Simulation summary

PET-MAD-S 1.6 (machine-learned potential) run on N₄Nb₂TaV (space group Pmm2), at p = 9 GPa finished: frequency of the lowest Γ-point optical mode (negative values denote imaginary frequencies) = 178.8 cm-1
DFT-PBEsol run on HgP₂Rb₄ (space group R3̄m) finished: frequency of the lowest Γ-point optical mode (negative values denote imaginary frequencies) = 39.11 cm-1
SevenNet-0 (machine-learned potential) run on Al₂CrCu₃ (space group Cmmm) finished: frequency of the lowest Γ-point optical mode (negative values denote imaginary frequencies) = 113.1 cm-1
r2SCAN+rVV10 run on C₁₀H₂₄N₂NiO₆ (space group C2) finished: frequency of the lowest Γ-point optical mode (negative values denote imaginary frequencies) = -40.54 cm-1
r2SCAN+D4 run on BrCsIRb (space group P4/mmm), -3% strain applied along the [100] axis finished: frequency of the lowest Γ-point optical mode (negative values denote imaginary frequencies) = 22.04 cm-1
DFT-HSE06 run on Au₄Cu₃Hg (space group I4/mmm) finished: frequency of the lowest Γ-point optical mode (negative values denote imaginary frequencies) = 59.20 cm-1
DFT-PBEsol run on CrFe₂Mn (space group Fm3̄m) finished: frequency of the lowest Γ-point optical mode (negative values denote imaginary frequencies) = 226.4 cm-1
DFT-HSE06 run on Cr₆PSn (space group Pm3̄) finished: frequency of the lowest Γ-point optical mode (negative values denote imaginary frequencies) = 165.4 cm-1
MACE-MPA-0 (machine-learned potential) run on Hg₂P₃SbSn₂ (space group C2) finished: frequency of the lowest Γ-point optical mode (negative values denote imaginary frequencies) = 28.88 cm-1
MACE-MPA-0 (machine-learned potential) run on ScTlS2O8 (space group P-3m1) finished: frequency of the lowest Γ-point optical mode (negative values denote imaginary frequencies) = -70.13 cm-1
PET-OMat-S (machine-learned potential) run on Ca₂Ga₃Hg₄Mg (space group P4̄m2) finished: frequency of the lowest Γ-point optical mode (negative values denote imaginary frequencies) = 22.78 cm-1
PET-OMat-S (machine-learned potential) run on CdPd₅ (space group C2/m) finished: frequency of the lowest Γ-point optical mode (negative values denote imaginary frequencies) = 85.82 cm-1
PBEsol+D3(BJ) run on CuTe₂Tl (space group P4̄m2) finished: frequency of the lowest Γ-point optical mode (negative values denote imaginary frequencies) = 32.87 cm-1
MACE-MPA-0 (machine-learned potential) run on MgZr3As (space group Pm-3m) finished: frequency of the lowest Γ-point optical mode (negative values denote imaginary frequencies) = -84.28 cm-1
PET-MAD-S 1.6 (machine-learned potential) run on Hg₂PbTe₄Zn (space group R3m) finished: frequency of the lowest Γ-point optical mode (negative values denote imaginary frequencies) = -36.09 cm-1
rVV10 run on C₆H₈Ga₂O₄ (space group P1̄) finished: frequency of the lowest Γ-point optical mode (negative values denote imaginary frequencies) = 81.05 cm-1
DFT-PBEsol run on CdNi₂Ta (space group P4/mmm) finished: frequency of the lowest Γ-point optical mode (negative values denote imaginary frequencies) = 90.40 cm-1
r2SCAN+D3(BJ) run on S (space group I4/mmm), at p = 3 GPa finished: frequency of the lowest Γ-point optical mode (negative values denote imaginary frequencies) = 201.1 cm-1
PET-OMat-S (machine-learned potential) run on Cs2CaPb2Te4 (space group C2/m) finished: frequency of the lowest Γ-point optical mode (negative values denote imaginary frequencies) = 26.32 cm-1
CHGNet 0.3.0 (machine-learned potential) run on Ni₂O₆TaY (space group R3) finished: frequency of the lowest Γ-point optical mode (negative values denote imaginary frequencies) = 112.4 cm-1
DFT-PBEsol run on CdO₂Sr₂Te₂Zn (space group P3m1) finished: frequency of the lowest Γ-point optical mode (negative values denote imaginary frequencies) = 39.91 cm-1, average high-frequency dielectric constant = 6.266, polarization-averaged long-wavelength refractive index = 2.503
PET-MAD-S 1.6 (machine-learned potential) run on ScSbSTe2 (space group Cm) finished: frequency of the lowest Γ-point optical mode (negative values denote imaginary frequencies) = -58.80 cm-1
DFT-PBEsol run on SnTi₆Zn (space group P4/mmm) finished: frequency of the lowest Γ-point optical mode (negative values denote imaginary frequencies) = 114.3 cm-1
DFT-PBEsol run on AlZnZr₂ (space group P4/mmm) finished: frequency of the lowest Γ-point optical mode (negative values denote imaginary frequencies) = 125.3 cm-1
PET-MAD-S 1.6 (machine-learned potential) run on Al₂GaIr₂PdZr₃ (space group Amm2) finished: frequency of the lowest Γ-point optical mode (negative values denote imaginary frequencies) = 107.6 cm-1
PET-MAD-S 1.6 (machine-learned potential) run on BiCa₂SbSeSr₂ (space group I4mm) finished: frequency of the lowest Γ-point optical mode (negative values denote imaginary frequencies) = 28.94 cm-1
SevenNet-l3i5+D3(BJ) (machine-learned potential) run on GaIn₆P₇ (space group R3) finished: frequency of the lowest Γ-point optical mode (negative values denote imaginary frequencies) = 76.83 cm-1
PET-OMat-S (machine-learned potential) run on ZrTiV3Fe (space group R3m) finished: frequency of the lowest Γ-point optical mode (negative values denote imaginary frequencies) = 129.7 cm-1
MACE-MPA-0 (machine-learned potential) run on Cd₂HgMgS₄ (space group I4̄2m) finished: frequency of the lowest Γ-point optical mode (negative values denote imaginary frequencies) = 42.18 cm-1
DFT-PBEsol run on Cu2ZnSiSSe3 (space group Cm) finished: frequency of the lowest Γ-point optical mode (negative values denote imaginary frequencies) = 63.58 cm-1, E_onset (α = 10 μm⁻¹) = 1.845 eV, reflectance at 589 nm = 30.78 %, real part of the complex refractive index at 589 nm = 3.366, extinction coefficient k at 589 nm = 0.625, real part of the complex refractive index at 193 nm = 2.215
PET-OMat-S (machine-learned potential) run on Fe₆InTa (space group P4/mmm) finished: frequency of the lowest Γ-point optical mode (negative values denote imaginary frequencies) = 93.87 cm-1
PET-OMAD-S+D3(BJ) (machine-learned potential) run on Cs₂GeTe₂ (space group Ibam) finished: frequency of the lowest Γ-point optical mode (negative values denote imaginary frequencies) = -34.26 cm-1